DFT results

Calculations on the reaction [C4H10O3P]* + Mo(PhEt)2 → [C4H10O3P]Mo(PhEt)* + PhEt (Mo(PhEt)2 = bis(ethylbenzene)molybdenum) at a full inhibitor layer of butylphosphonic acid (bound by BuPO3H2 → PC4H10O3* + ½ H2; 5.6 per nm²), less one molecule per cell, on clean TiN(100) (1.78 nm² cell, gas at 10 Pa) with transition-state theory on rev-vdW-DF2//r2SCAN+rVV10 (remark: not checked against measurements; from a constrained structure, not a true saddle; its electronic state is in doubt; the final products' energy is unknown; with estimated vibrations) yield a base-10 logarithm of the per-site net rate in s⁻¹ at 150 °C, assuming no competing reactions of -64.5, a base-10 logarithm of the per-site net rate in s⁻¹ at 250 °C, assuming no competing reactions of -52.5 and a base-10 logarithm of the per-site net rate in s⁻¹ at 350 °C, assuming no competing reactions of -44.4.

Calculations on the Ir(C2H5)Cl2/Ir(111) adsorption system with rev-vdW-DF2 (remark: some starts fell apart, so it may be short-lived) yield a shortest Ir(adsorbate)–Ir(surface) bond length of 2.55 Å, a shortest Cl–Ir bond length between adsorbate and surface of 2.37 Å, a r(Ir–C) within the adsorbate of 2.09 Å, an adsorbate C–C bond length of 1.52 Å and a longest iridium-chlorine bond length in the adsorbate of 2.35 Å.

With RPBE//rev-vdW-DF2, we obtain for the Langmuir–Hinshelwood step EtCp_ad + O_ad → cyclo[C(CHCH3)CHCHCHCH]_ad + OH_ad on Mo(110) an activation energy relative to the separately adsorbed reactants of 1.41 eV.

Calculations on an unsupported 6-cation-layer (001) slab cleaved from ferroelectric o-ZrO2 (Pca21) (polar axis c, in-plane lattice relaxed, with areas as cut, with 1 × (OH⁻ added on the positive face and H⁺ added on the negative face) per 27 Å² cell) with r2SCAN+rVV10 (remark: not checked against measurements) yield a normalised mid-film polar displacement δ/δ_bulk along the bulk displacement direction of 110 %, a magnitude of the lateral cation–anion polar displacement at the film's mid-thickness of 0.006 Å and a relative cation–anion displacement at the centre of the film (positive for cations shifted towards the positive surface) of 0.318 Å.

With rev-vdW-DF2, we obtain for Pt substituting for one Si atom at a depth of 5.3 Å in Si-terminated ZrSi2(021) (axes c < a < b) a Pt height above the topmost atoms of the clean surface of -5.32 Å, an off-site displacement of Pt of 0.04 Å, a nearest Pt–Si separation of 2.55 Å, a nearest Pt–Zr separation of 2.85 Å, an atoms-in-molecules (AIM) charge of platinum of -1.25 e and a Δr_max (host atoms) of 0.10 Å.

Calculations on ring fragment cyclo[CH(SiCl3)CHCHCHCH] adsorbed on the Si-terminated NiSi2(111) facet with rev-vdW-DF2 yield a shortest C–Si bond length between adsorbate and surface of 2.02 Å, a longest chlorine-silicon bond length in the adsorbate of 2.06 Å, a r(Si–C) within the adsorbate of 1.87 Å and a maximum C–C bond distance in the adsorbate of 1.55 Å.

Calculations on gaseous (SiMe2O)3 (name: hexamethylcyclotrisiloxane) with PBE0-D3(BJ)//ωB97X-D3(BJ) yield an IE_v of 9.02 eV and an adiabatic ionization potential of 8.97 eV.

Calculations on the reaction cyclo[C(CHCH2)CCHCHCH]* → cyclo[C(CH)CCHCHCH]* + CH2* on Si-terminated IrSi(011) (axes b < a < c) with optB88-vdW//rev-vdW-DF2 (remark: not checked against measurements) yield a reaction energy for separately adsorbed reactants and products of 0.50 eV.